Simulation summary

compound & case & method & shortest bond from adsorbate Hf to surface Ni [Å] \\
\hline
Hf[N(CH3)2]4 on pristine Ni(100) & coverage 1.04 per nm², intact & vdW-DF2 & 2.74 \\